Computed values

crystal; case; theory; remark; result
monoclinic HfO2(-111) hydroxylated to 2.3 bridged and 2.3 terminal OH groups/nm²; "C atom (in C6H18N3Zr; bonded to 3 H and N; one of 6 alike) of the adsorbed product of the step O-H* + Zr(NMe2)4 → O-Zr(NMe2)3* + HNMe2, surface coverage 0.76 nm⁻²"; PBEsol ΔSCF on r2SCAN+rVV10 geometries; "not checked against measurements; the product may have lower forms"; C 1s XPS binding-energy shift referenced to the 8-atom mean for C bonded to 3 H and N in gaseous Zr[N(CH3)2]4 -0.19 eV
fluorinated wurtzite ZnO(10-10), with 11.9 F per nm²; C atom (bonded to 2 H, C and S) of intact adsorbed EtSH, coverage 0.75 per nm²; HSE06 ΔSCF on r2SCAN+rVV10 geometries; "not checked against measurements; the surface is metastable, as it has a lower form; a bond of the surface opens"; core-level binding-energy shift of C 1s with respect to C bonded to 2 H, C and S in EtSH vapor 0.94 eV
adsorbate-free W(110); "C atom (bonded to 3 H and Si; one of 3 alike) of intact adsorbed SiMe3(NEt2), surface coverage 0.88 nm⁻²"; PBEsol ΔSCF on r2SCAN+rVV10 geometries; not checked against measurements; core-level C 1s binding-energy shift (relative to C bonded to 3 H and Si in gaseous SiMe3(NEt2), after adding the adsorbate-free surface's work function) -0.58 eV
bare Al(111); "C atom (in C3NiO3; bonded to O and Ni; one of 3 alike) of the adsorbed product of the step Ni(CO)4 → Ni(CO)3* + CO*, coverage 0.91 per nm²"; RPBE ΔSCF on r2SCAN+rVV10 geometries; "not checked against measurements; the product may have lower forms"; C 1s BE shift (adsorbate-free surface WF added, ref. C bound to O and Ni in Ni(CO)4 gas) -3.43 eV
hydroxylated β-Ga2O3(010), with 5.8 terminal OH and 5.8 bridging OH per nm²; "C atom (in CHO2; bonded to H and 2 O) of the adsorbed product of the step OH* + HCOOH → O2CH* + H2O, coverage 0.73 per nm²"; HSE06 ΔSCF on r2SCAN+rVV10 geometries; "not checked against measurements; the product may have lower forms; less sure, as electrons probably drifted into a level that the hole pulls down"; C 1s core-level shift relative to C bonded to H and 2 O in gas-phase HCOOH -1.73 eV
adsorbate-free Ru(0001); "C atom (bonded to H and 2 C, and to 3 Ru of the surface; one of 2 alike) of intact adsorbed NiCp2, surface coverage 0.99 nm⁻²"; RPBE ΔSCF on r2SCAN+rVV10 geometries; "not checked against measurements; partly dissociated, with a bond stretched by over 18%"; XPS chemical shift of C 1s vs. C bonded to 4 H in CH4(g) (adsorbate-free surface work function added) -1.34 eV
SiO2 (amorphous, 4.1 surface OH per nm²); "C atom (in C5H13O2Si; bonded to 3 H and O; one of 2 alike) of the adsorbed product of the step O-H* + Si(nPr)(OMe)3 → O-Si(nPr)(OMe)2* + MeOH, surface coverage 0.69 nm⁻²"; r2SCAN ΔSCF on r2SCAN+rVV10 geometries; "not checked against measurements; one small patch, and a learned potential made the glass; the surface is metastable, as it has a lower form; the product may have lower forms"; "core-level C 1s binding-energy shift (relative to C bonded to 3 H and O in gaseous Si(nPr)(OMe)3, a mean over 3 such atoms) 0.36 eV; initial-state part of the C 1s shift (relative to C bonded to 3 H and O in gaseous Si(nPr)(OMe)3, a mean over 3 such atoms) 0.95 eV; final-state (screening) part of the C 1s shift (relative to C bonded to 3 H and O in gaseous Si(nPr)(OMe)3, a mean over 3 such atoms) -0.59 eV"
InGaZnO4 (amorphous, 6.9 surface OH per nm²); "C atom (in C3H7AlO; bonded to 3 H and C; one of 2 alike) of the adsorbed product of the step O-H* + O-AlMe(OiPr)* → (O)2Al(OiPr)* + CH4 (earlier: AlMe2(OiPr) monomer binds at O-H and loses Me as CH4), surface coverage 0.86 nm⁻²"; r2SCAN ΔSCF on r2SCAN+rVV10 geometries; "not checked against measurements; one small patch, and a learned potential made the glass; the surface is metastable, as it has a lower form; the product may have lower forms"; "shift in carbon 1s binding energy from that of carbon bonded to 3 H and one C in gaseous dimethylaluminium isopropoxide -0.62 eV; initial-state part of the C 1s shift (relative to C bonded to 3 H and C in gaseous AlMe2(OiPr)) 0.26 eV; ΔEFS, final-state contribution to the C 1s BE shift relative to C bonded to 3 H and C in gaseous DMAI -0.88 eV"
Al2O3 (amorphous, 7.2 surface OH per nm²); "C atom (bonded to 3 H and N; one of 8 alike) of intact adsorbed Zr(NMe2)4, surface coverage 0.45 nm⁻²"; PBEsol ΔSCF on r2SCAN+rVV10 geometries; "not checked against measurements; one small patch, and a learned potential made the glass; the surface is metastable, as it has a lower form; at best metastable, as a reacted form is lower"; C 1s XPS binding-energy shift referenced to the 8-atom mean for C bonded to 3 H and N in gaseous Zr[N(CH3)2]4 -0.45 eV
adsorbate-free Mo(110); "C atom (in C6H18HfN3; bonded to 3 H and N; C-N 1.45 Å) of the adsorbed product of the step Hf(NMe2)4 → Hf(NMe2)3* + NMe2*, surface coverage 0.89 nm⁻²"; r2SCAN ΔSCF on r2SCAN+rVV10 geometries; "not checked against measurements; the product may have lower forms; the hole is probably overscreened in this small cell; a charge-transfer final state, so the main line may lie higher"; "core-level C 1s binding-energy shift (relative to C bonded to 3 H and N in gaseous Hf(NMe2)4, a mean over 8 such atoms, after adding the adsorbate-free surface's work function) -0.39 eV; final-state (screening) part of the C 1s shift (relative to C bonded to 3 H and N in gaseous Hf(NMe2)4, a mean over 8 such atoms, after adding the adsorbate-free surface's work function) -1.71 eV"
hydroxylated bixbyite In2O3(111), with 3.4 bridging OH per nm²; "C atom (in C4H12NSi; bonded to 2 H, N and C; one of 2 alike) of the adsorbed product of the step O-H* + SiH2(NEt2)2 → O-SiH2(NEt2)* + HNEt2, coverage 0.56 per nm²"; r2SCAN ΔSCF on r2SCAN+rVV10 geometries; "not checked against measurements; the product may have lower forms"; "ΔBE C 1s vs. C bonded to 2 H, N and C in SiH2(NEt2)2(g) -1.17 eV; initial-state part of the C 1s shift (relative to C bonded to 2 H, N and C in gaseous SiH2(NEt2)2) -0.07 eV; final-state (screening) part of the C 1s shift (relative to C bonded to 2 H, N and C in gaseous SiH2(NEt2)2) -1.10 eV"
ZrO2(-111) (monoclinic, hydroxylated, bridging OH at 4.5 nm⁻²); "C atom (in C6H4N3; bonded to N and 2 C; one of 2 alike) of reacted benzotriazole (split into C6H4N3 (on Zr) and H (on O)), surface coverage 0.75 nm⁻²"; HSE06 ΔSCF on r2SCAN+rVV10 geometries; "not checked against measurements; other products may be lower"; core-level C 1s binding-energy shift (relative to C bonded to N and 2 C in gaseous benzotriazole, a mean over 2 such atoms) -1.26 eV